B1 Sb2 Ti1 Zr5 in Amm2, #38 by r2SCAN → density of states within about 0.4 eV of the Fermi energy 0.443 states/eV per atom, enthalpy of mixing ΔH_mix from the P-62m end members Ti6BSb2 and Zr6BSb2 -7.214 meV/atom
Al2 C2 Nb1 Zr3 in P3m1, #156, neutral Al-site vacancy (V_Al) (next to 6 Al, 3 Nb and 3 Zr), calculated in a cell of 32 atoms by mBEEF → density of states within about 0.4 eV of the Fermi energy 0.453 states/eV per atom
S4 Sc2 Sn1 in P4/mmm, #123 by r2SCAN+rVV10 → density of states within about 0.4 eV of the Fermi energy 0.285 states/eV per atom
Y8Sb3Te4S in R-3m, Sn substituting for Sb, 1 in 6 by PBEsol → density of states within about 0.4 eV of the Fermi energy 0.403 states/eV per atom
S8 Sc6 Zr1 in Fm-3m, #225 by r2SCAN → density of states within about 0.4 eV of the Fermi energy 0.523 states/eV per atom
Ag2 In1 in Pnma, #62, neutral interstitial C atom (C_i), calculated in a cell of 24 atoms by BEEF-vdW → density of states within about 0.4 eV of the Fermi energy 0.283 states/eV per atom
Sc2Co3Cu4 in Fmmm by LDA → density of states within about 0.4 eV of the Fermi energy 0.796 states/eV per atom, near-EF spin polarization -31.35 %, largest single-site spin moment (m_max) 1.061 μB
Si3 Y5 in P63/mcm, #193, Pd replacing Si (Pd_Si), 1 in every 12 substituted by HSE06 → density of states within about 0.4 eV of the Fermi energy 0.495 states/eV per atom
Al4 W1 in Cm, #8, In replacing Al (In_Al) (site 2 of 7), 1 in every 24 substituted by r2SCAN → density of states within about 0.4 eV of the Fermi energy 0.307 states/eV per atom
C3 Hf6 N5 Zr2 in Cm, #8, neutral C-site vacancy (V_C) (site 3 of 3), calculated in a cell of 48 atoms by HSE06 → density of states within about 0.4 eV of the Fermi energy 0.228 states/eV per atom
Pd1 Sn1 Sr1 in P-62m, #189 by HSE06 → density of states within about 0.4 eV of the Fermi energy 0.370 states/eV per atom
Al1 Sc1 Zr2 in P4/mmm, #123 by vdW-DF3-opt2 → density of states within about 0.4 eV of the Fermi energy 0.988 states/eV per atom
Au2 Nb1 in P6/mmm, #191 by vdW-DF-C09 → density of states within about 0.4 eV of the Fermi energy 0.382 states/eV per atom
Nb1 Sn1 Ta1 Te6 in Cm, #8 by optB86b-vdW → density of states within about 0.4 eV of the Fermi energy 0.534 states/eV per atom
La12 Sc1 Y3 in P4/mmm, #123 by MS1 → density of states within about 0.4 eV of the Fermi energy 1.431 states/eV per atom
1T-HfTe2 in P-3m1 by r2SCAN+D3(BJ) → density of states within about 0.4 eV of the Fermi energy 0.192 states/eV per atom